Computed values

| formula | system | theory | mag. moment on the Ti (atomic spheres, 64.12 fs) [Bohr magnetons] | mag. moment on the Ti (atomic spheres, 80.74 fs) [Bohr magnetons] | mag. moment on the Ti (atomic spheres, 97.58 fs) [Bohr magnetons] | mag. moment on the Ti (atomic spheres, 120.04 fs) [Bohr magnetons] | mag. moment on the Ti (atomic spheres, 142.49 fs) [Bohr magnetons] | mag. moment on the Ti (atomic spheres, 167.75 fs) [Bohr magnetons] |
|---|---|---|---|---|---|---|---|---|
| TiN(100) with each replaced N exchanged for 2 O, 8.4 per nm², starting from the bare surface | recoil ejection of Ti from the surface, 0.71 nm² slab at 0 K, Ti launched at 15.6 eV along the outward normal from 0.61 Å below the top atom, 4 bonds to substrate O, single run | r2SCAN molecular dynamics | 2.21 | 2.28 | 2.36 | 2.38 | 2.42 | 2.46 |